Simulation summary

Rb3AsTeS3 in Pnma by r2SCAN → shear modulus of elasticity 6 GPa, modulus of elasticity 14 GPa
Rh3Te8 in P21/c by r2SCAN → enthalpy of formation -0.39 eV atom⁻¹
KFe5Ti5F36 in P2/m by r2SCAN+U → compression modulus 25 GPa
Ag3ScGeO5 in P-1 by r2SCAN → enthalpy of formation -1.56 eV atom⁻¹
Rh5As4P in P21/c by r2SCAN+rVV10 → volumetric mass density 9.28 g/cm3, decomposition energy (negative if stable) 81 meV atom⁻¹, cohesion energy 5.05 eV atom⁻¹, density of states at the Fermi level 0.41 per eV per atom
BaAu2NbS4 in P-1 by r2SCAN → volumetric mass density 6.01 g/cm3, decomposition energy (negative if stable) 112 meV atom⁻¹, cohesion energy 4.43 eV atom⁻¹
LaScSiO5 in P-1 by r2SCAN → V/N 12.9 Å³ per atom
TaRhZn in P4/nmm by r2SCAN → decomposition energy (negative if stable) 9 meV atom⁻¹, density of states at the Fermi level 0.44 per eV per atom